formula  system  method  remark  formation energy change ΔE$_{form}$ of the defect in charge state 0 for a -1.5% hydrostatic change in cell volume [meV]  formation energy change ΔE$_{form}$ of the defect in charge state 0 for a +1.5% hydrostatic change in cell volume [meV]  formation energy at -2% (001) biaxial strain relative to the unstrained crystal, q = 0 [meV]  formation energy at +2% (001) biaxial strain relative to the unstrained crystal, q = 0 [meV]  strain-induced shift in formation energy for charge state q = 0, uniaxial stress along [100], ε = -1% [meV]  strain-induced shift in formation energy for charge state q = 0, uniaxial stress along [100], ε = +1% [meV]
m-hafnium oxide  Lu-Y pair ($\mathrm{Lu_{Hf}}$–$\mathrm{Y_{Hf}}$), ground-state structure at each charge state q  HSE06  not checked against measurements  229  -218  507  -536  117  -123